Task: estimate the DFT (r2SCAN) result for O1 P2 Sc6 in P2_1/c, #14.
Answer: average volume per atom 17.9 A^3/atom

Task: estimate the r²SCAN+rVV10 result for Bi6 In5 in Immm, #71.
Answer: bare Drude plasma energy 5.26 eV, smallest principal Drude plasma energy ħω_p 4.81 eV, energy of the lowest plasmon mode 12.47 eV, negative of the ratio of the real to the imaginary part of the permittivity at 633 nm 0.75, total solar absorptance of an opaque surface 23 % and T_vis of a 10 nm film 13 %

Q: What does r²SCAN shifted to the HSE06 gap give for Cd1 Li2 O4 Pb1 in I-42m, #121?
A: The long-wavelength refractive index is 2.15, the high-frequency dielectric constant is 4.61, the index of refraction at 589 nm is 2.55, the Δn(λ → ∞) is 0.001, the optical anisotropy Δn (589 nm) is 0.087 and the direct absorption onset at α = 1 μm⁻¹ is 2.10 eV.

Task: estimate the r²SCAN+U result for CsNaUCl6 in P-31c.
Answer: ⟨q_Bader⟩(Cs) 0.91 e, ⟨q_Bader⟩(Na) 0.89 e, ⟨q_Bader⟩(U) 2.45 e and ⟨q_Bader⟩(Cl) -0.71 e

Task: estimate the DFT (r2SCAN) result for Al1 Fe1 Ir2 in Fm-3m, #225.
Answer: mean atoms-in-molecules (AIM) basin volume for Ir 20.3 Å^3, mean atoms-in-molecules (AIM) basin volume for Fe 9.1 Å^3 and mean atoms-in-molecules (AIM) basin volume for Al 4.4 Å^3

Task: estimate the r²SCAN shifted to the HSE06 gap result for Al2 Cr3 Cu1 S8 in R3m, #160.
Answer: calculated blueshift of the absorption onset from the bandgap 0.31 eV, direct absorption onset at α = 10 μm⁻¹ 2.67 eV, absorption coefficient at 589 nm from direct transitions 0.00 per μm and ideal solar cell efficiency for a 0.5 μm thick absorber with direct absorption only 14.3 %

Task: estimate the DFT (r2SCAN) result for Cs2 F5 Yb1 in C2/m, #12.
Answer: electron effective mass along [010] 25 m_e

Q: What does r²SCAN+rVV10 give for C15H14N3O2Pd in P-1, #2?
A: The ⟨q_Bader⟩(N) is -0.46 e, the ⟨q_Bader⟩(H) is 0.06 e, the ⟨q_Bader⟩(Pd) is 0.51 e, the ⟨q_Bader⟩(C) is 0.16 e and the ⟨q_Bader⟩(O) is -1.18 e.